Simulation summary

formula  space group  case  theory  remark  maximum zone-center phonon frequency (no LO-TO splitting) [cm^-1]
ordered Cd0.2Zn0.8S0.6Se0.4  R3m  on the lattice of MgZn4S3Se2  r²SCAN  without LO-TO splitting  347
CsKNa2Te2  P-3m1  -  r²SCAN  without LO-TO splitting  171